Simulation summary

| Formula | Space group | Case | Method | Remark | Result |
|---|---|---|---|---|---|
| YNiGe2 | Cmcm | (131) surface | PET-MAD | - | transition-state energy for splitting H2 by a learned potential, which relaxed the structures -0.26 eV; adsorption energy of whole H2 by a learned potential, which relaxed the structures -0.56 eV; energy of H2's fragments side by side by a learned potential, which relaxed the structures -0.52 eV |
| A-type CoSi₂ contact on silicon doped to 2 × 10²⁰ cm⁻³ with 1/3 monolayer of boron in atomic plane 2 | - | - | DFT-PBE | - | work of separation 2.69 J/m² |
| cubic perovskite caesium tin chloride | - | - | r²SCAN+rVV10 | - | formation energy -1.7 eV/atom |
| ZrO2: monoclinic ZrO2 with 3 O removed, in charge state +1, structure 9c2dfb | - | - | Our DFT code (PBEsol) | - | energy from the start -0.24 eV |
| Cu₂O grown in a hydrogen ambient (10^−2 bar, 600 °C, anion share 0.2) with Na at a doping level of 10^18 cm⁻³ and given a post-growth anneal at 400 °C | - | - | VASP (PBEsol with hybrid band edges) | hydrogen from H2 or its compound with the anion, whichever gives it the lower chemical potential | acceptor level 0.145 eV |
| Nd3Cu4Ge4 | Immm | (011) surface | PET-MAD, on a structure that it relaxed and DFT didn't | - | adsorption energy of H by a learned potential, which relaxed the structure -0.42 eV |
| Y5Si3H | P63/mcm | no spin | DFT-PBE | - | computed band gap 0.0 eV |
| SiTc₂W | Fm3̄m | - | r²SCAN+rVV10 | - | volume 14 Å³/atom |